Simulation summary

## bare RuAl(110), F atom (bonded to Ta, and to Al of the surface) of intact adsorbed TaF5, coverage 1.00 per nm²
RPBE ΔSCF on r2SCAN+rVV10 geometries results
remark: its lab check passed, but had no case like this
F 1s core-level binding energy (CLBE, Fermi-level reference, aligned to one measured peak): 684.64 eV

## Ru(0001), with a quarter layer of O in hcp hollows (2×2), F atom (bonded to Ru of the surface) of adsorbed atomic F, coverage 0.99 per nm²
r2SCAN ΔSCF on r2SCAN+rVV10 geometries results
remark: its lab check passed, but had no case like this
F 1s core-level binding energy (CLBE, Fermi-level reference, aligned to one measured peak): 681.98 eV

## clean NiSi(010) surface (indexed in Pnma with b as the shortest axis), F atom (bonded to Si of the surface; one of 3 alike) of reacted SF6 (split into F3S (on Ni) and 3 × F (on Si)), at a coverage of 0.89/nm²
PBEsol ΔSCF on r2SCAN+rVV10 geometries results
remark: its lab check passed, but had no case like this; the thin slab distorts; the surface is metastable, as it has a lower form; other products may be lower
F 1s core-level binding energy (CLBE, Fermi-level reference, aligned to one measured peak): 685.05 eV

## fluorinated bixbyite Y2O3(111), with 9.3 F per nm², surface F atom (bonded to 3 Y; 0.3 Å below the surface's top heavy atom; one of 15 alike)
HSE06 ΔSCF on r2SCAN+rVV10 geometries results
remark: its lab check passed, but had no case like this; one of several forms of this termination
F 1s BE (vs. E_vac, one-point calibration to experiment): 689.58 eV

## bare Rh(111), F atom (bonded to C; F-C 1.38 Å; one of 2 alike) of intact adsorbed hexafluorobutadiene, coverage 1.01 per nm²
RPBE ΔSCF on r2SCAN+rVV10 geometries results
remark: its lab check passed, but had no case like this
F 1s core-level binding energy (CLBE, Fermi-level reference, aligned to one measured peak): 684.68 eV

## amorphous SiO2 surface at a coverage of 4.1 OH per nm², F atom (in BF2; bonded to B; one of 2 alike) of reacted BF3 (split into BF2 (on O) and F (on Si)), at a coverage of 0.69/nm²
HSE06 ΔSCF on r2SCAN+rVV10 geometries results
remark: its lab check passed, but had no case like this; one small patch, and a learned potential made the glass; the surface is metastable, as it has a lower form; other products may be lower
F 1s core ionization energy (relative to the vacuum level of the surface with no adsorbate, calibrated using one experimental peak): 693.12 eV

## amorphous Al2O3 surface at a coverage of 7.2 OH per nm², F atom (bonded to Hf; one of 3 alike) of intact adsorbed HfF4, at a coverage of 0.90/nm²
PBEsol ΔSCF on r2SCAN+rVV10 geometries results
remark: its lab check passed, but had no case like this; one small patch, and a learned potential made the glass; the surface is metastable, as it has a lower form; a bond of the surface opens
F 1s core ionization energy (relative to the vacuum level of the surface with no adsorbate, calibrated using one experimental peak): 689.17 eV

## hydrogen-passivated Si(110) surface with one H per outermost Si atom, F atom (bonded to Si of the surface; one of 2 alike) of reacted XeF2 (split into Xe (with no bond to the surface) and 2 × F (on Si)), at a coverage of 0.80/nm²
HSE06 ΔSCF on r2SCAN+rVV10 geometries results
remark: its lab check passed, but had no case like this; other products may be lower
F 1s core ionization energy (relative to the vacuum level of the surface with no adsorbate, calibrated using one experimental peak): 689.96 eV

## HfO2(-111) (monoclinic, clean surface), F atom (bonded to C, and to Hf of the surface) of intact adsorbed hexafluoroacetylacetone (enol), at a coverage of 0.76/nm²
HSE06 ΔSCF on r2SCAN+rVV10 geometries results
remark: its lab check passed, but had no case like this; at best metastable, as a reacted form is lower
F 1s core ionization energy (relative to the vacuum level of the surface with no adsorbate, calibrated using one experimental peak): 692.96 eV

## pristine Mo(110), F atom (bonded to Mo; one of 2 alike) of intact adsorbed MoF6, at a coverage of 0.89/nm²
r2SCAN ΔSCF on r2SCAN+rVV10 geometries results
remark: its lab check passed, but had no case like this; at best metastable, as a reacted form is lower; a charge-transfer final state, so the main line may lie higher
F 1s core-level binding energy (CLBE, Fermi-level reference, aligned to one measured peak): 683.88 eV

## a-Si3N4 with 4.3 NH2 sites and 4.3 NH sites per nm² of surface, F atom (bonded to Cl; accepting an H bond from N; one of 3 alike) of intact adsorbed ClF3, at a coverage of 0.86/nm²
r2SCAN ΔSCF on r2SCAN+rVV10 geometries results
remark: its lab check passed, but had no case like this; one small patch, and a learned potential made the glass; the surface is metastable, as it has a lower form; at best metastable, as a reacted form is lower; less sure, as electrons probably drifted into a level that the hole pulls down
F 1s core ionization energy (relative to the vacuum level of the surface with no adsorbate, calibrated using one experimental peak): 688.22 eV

## pristine Ir(111), F atom (bonded to S; F-S 1.57 Å; one of 2 alike) of intact adsorbed SF4, at a coverage of 0.98/nm²
PBEsol ΔSCF on r2SCAN+rVV10 geometries results
remark: its lab check passed, but had no case like this; at best metastable, as a reacted form is lower
F 1s core-level binding energy (CLBE, Fermi-level reference, aligned to one measured peak): 686.28 eV